According to binary-encounter-Bethe (BEB) theory on Hartree-Fock orbitals with an ωB97M-V threshold, gaseous BCl2(OiPr) (name: dichloro(isopropoxy)borane) (remark: not checked against measurements) has a total electron-impact ionization cross section at 100 eV of 15.9 Å², a total electron-impact ionization cross section at 200 eV of 12.8 Å², a total electron-impact ionization cross section at 500 eV of 7.53 Å² and a total electron-impact ionization cross section at 1000 eV of 4.57 Å².
At the DFT (r2SCAN) level, ZnO:Sb (P63mc, [Sb] = 2.6×10²¹ cm⁻³, 6.25% of Zn sites) (periodic array of neutral dopants, at the undoped r2SCAN lattice, site symmetry 1, no spin-orbit coupling) (remark: not checked against measurements; another form is close in energy, and other methods may prefer it) shows a doping-induced shift of the lowest sublevel of the split valence band edge of -0.069 eV, a Bloch spectral weight of the lowest level of the split VBM of 15 %, a change in energy with doping of the next-to-lowest level arising from valence band edge splitting of 0.011 eV and a SW of the 2nd-lowest VBM sublevel of 55 %.
According to RPBE//rev-vdW-DF2, the surface reaction CCCHCHCHCC_ads → CCCHCCHCC_ads + H_ads on single-crystal Ru(10-15) has a forward activation barrier from the adsorbed reactant of 1.63 eV.
At the dielectric-dependent range-separated hybrid r²SCAN level, In-site Se in free-standing InSe single layer (remark: such values missed their lab check) shows a (-/2-) charge transition level above the VBM of 3.18 eV, a (-/2-) charge transition level below the CBM of 0.00 eV and a CTL (-1/-2) w.r.t. vacuum of -3.77 eV.
According to HSE06 on r²SCAN+rVV10 geometries, zinc blende ZnO co-doped with 25% Na and 25% Ga on the cation sites (fully relaxed, single Zn$_{24}$Na$_{12}$Ga$_{12}$O$_{48}$ SQS) (remark: not checked against measurements) has a relative energy (wurtzite phase = 0) of 33.1 meV per formula unit.
According to transition-state theory on optB88-vdW//r²SCAN+rVV10, MoCl5 adsorbed on a full inhibitor layer of butanethiol (bound by BuSH + OH* → C4H9S* + H2O; 5.7 per nm²) on OH-covered wurtzite CoO(0001) (5.7 bridging OH/nm²) as a model for the native oxide on Co (A = 1.40 nm², P = 10 Pa) (remark: not checked against measurements; this method nearly closes the oxide's gap; with estimated vibrations) has a log10 of the fractional coverage of physisorbed or chemisorbed intact molecules in equilibrium with the gas at 400 °C, not counting reactions of -6.8.
According to DFT (r2SCAN), S at the Σ = 9 (221)[1-10] symmetric tilt grain boundary in fcc Rh (interstitial impurity, 2.31 impurity atoms per nm²) has a d$_{min}$(S-Rh) of 2.22 Å, a Bader charge on the sulfur solute of -0.35 e and a normal expansion relative to the clean grain boundary of 0.24 Å.
At the PBEsol on r²SCAN+rVV10 geometries level, a ferroelectric o-phase (Pca21) Hf$_{0.5}$Zr$_{0.5}$O$_2$ (001) layer between two grounded Mo (111) contacts (thickness 8 cation planes, chemically ordered alloy, bcc-Mo strained in plane to the ferroelectric, atomically sharp interfaces, monodomain, polarization with respect to the cubic fluorite phase) (remark: the same calculation in r2SCAN+rVV10 missed its lab check; the electrode is strained by up to 6.3%; an electrode reconstructed; includes any change in the interface's bonding) shows an electron barrier with polarization pointing away from the electrode minus that with it pointing toward the electrode of -0.71 eV.
At the optB88-vdW//r²SCAN+rVV10 level, the reaction Hf(NMe2)4 → C8H23HfN4* + H* (by C-H scission; Hf(NMe2)4 = tetrakis(dimethylamido)hafnium) at a full inhibitor layer of diethyl sulfide (bound by Et2S → C4H9S* + ½ H2; 2.7 per nm²), less one molecule per cell, on bare Cu(111) (1.48 nm² cell) (remark: not checked against measurements) shows a ΔE$_{TS}$ (vs. separated reactants) of 0.00 eV, a reaction barrier from the adsorbed state of 1.19 eV and a final-state energy with products adsorbed, relative to reactants at infinite separation of -0.48 eV.
At the hybrid DFT (HSE06) level, amorphous InGaZnO with metal composition In:Ga:Zn = 2:2:1 in atomic ratio (remark: a learned potential made the glass; this method's gaps are too narrow, to judge by measurements; larger cells give narrower gaps) shows a computed gap with band-tail states included of 2.51 eV.
At the r²SCAN with HSE06 band edges level, interstitial Cu in hexagonal GeO$_2$ (remark: a lower state may be missing; a further charge may be stable) shows a highest thermodynamically stable charge state of 2 e and a lowest thermodynamically stable charge state of 0.00 e.
At the PBEsol ΔSCF on r²SCAN+rVV10 geometries level, a Hf atom (bonded to 4 Cl, and to O and F of the surface) of intact adsorbed HfCl4 on surface-fluorinated monoclinic HfO$_2$(001) bearing 7.6 bridging fluorine atoms per square nanometer (adsorbed at a surface density of 0.95 × 10¹⁴ per cm²) (remark: its lab check passed, but had no case like this; one of several forms of this termination; the surface is metastable, as it has a lower form; less sure for a transition metal in a compound) shows a Hf 4f7/2 chemical shift referenced to the substrate's own Hf 4f7/2 line of 0.46 eV.